First-principles data

According to PBEsol, the (11-24) twin boundary in WC-type MoP (remark: not checked against measurements) has a grain boundary energy of 1.811 J/m^2.
According to PBEsol, the Σ73 (1 1 12)[1-10] symmetric tilt grain boundary in bcc W (remark: the same calculation in r2SCAN missed its lab check; may depend on the cell's size) has a grain boundary energy of 2.061 J/m^2.
At the RPBE level, the Σ9(5 5 11)/(1 1 13)[1-10] asymmetric tilt grain boundary of fcc copper (remark: the same calculation in r2SCAN missed its lab check; may depend on the cell's size) shows a grain boundary energy of 0.554 J/m^2.
According to PBEsol, the (31-43) twin boundary in Mg-type Hf (remark: the same calculation in r2SCAN missed its lab check; may depend on the cell's size; the boundary is a wide layer) has a grain boundary energy of 0.856 J/m^2.
According to r²SCAN, the Σ9 (114)[1-10] symmetric tilt grain boundary in rock-salt ZrN (remark: not checked against measurements) has a grain boundary energy of 2.28 J/m^2 and an interfacial excess volume per unit area of 0.77 Å.
At the PBEsol level, the Σ13 (431)/[-111] symmetric tilt CSL boundary in an fcc Au bicrystal (remark: the same calculation in r2SCAN missed its lab check; may depend on the cell's size) shows a grain boundary energy of 0.535 J/m^2.
According to r²SCAN, the Σ85 (920)[001] symmetric tilt grain boundary in fcc Al (remark: this method missed its lab check) has a grain boundary energy of 0.684 J/m^2 and an interfacial excess volume per unit area of 0.42 Å.
At the PBEsol level, the Σ11 (441)/(-2-25)[1-10] asymmetric tilt grain boundary in diamond-cubic Si (remark: not checked against measurements) shows a grain boundary energy of 0.610 J/m^2.
At the HSE06 level, the Σ19 (532)[-111] symmetric tilt grain boundary in rock-salt MgO (remark: not checked against measurements) shows a grain boundary energy of 2.624 J/m^2.
According to r²SCAN, the bcc Mo Σ57 (871)[-111] symmetric tilt grain boundary (remark: this method missed its lab check) has a grain boundary energy of 1.572 J/m^2 and a grain boundary excess volume per unit area of 0.18 Å.
According to r²SCAN, the (121) twin boundary in monoclinic HfO2 (remark: not checked against measurements) has a grain boundary energy of 1.461 J/m^2 and a grain boundary excess volume per unit area of 0.15 Å.
At the RPBE level, the non-symmetric 44° grain boundary on (0 1 -3)_1/(0 2 -1)_2 in NiSi of the MnP type (remark: not checked against measurements) shows a grain boundary energy of 0.81 J/m^2.
According to r²SCAN, the Σ33 (225)[1-10] symmetric tilt grain boundary in fcc Rh (remark: this method missed its lab check; a lower structure may exist) has a grain boundary energy of 1.071 J/m^2 and an interfacial excess volume per unit area of 0.22 Å.
At the PBEsol level, (30-31)[1-210] symmetric tilt grain boundary in hcp Os (remark: the same calculation in r2SCAN missed its lab check) shows a grain boundary energy of 2.241 J/m^2.
According to r²SCAN, the Σ3 (441)/(225)[1-10] asymmetric tilt grain boundary in fcc Ir (remark: this method missed its lab check) has a grain boundary energy of 0.932 J/m^2 and an interfacial excess volume per unit area of 0.18 Å.
At the RPBE level, the [1-10] symmetric tilt boundary Σ11(113) in BCC niobium (remark: the same calculation in r2SCAN missed its lab check) shows a grain boundary energy of 1.078 J/m^2.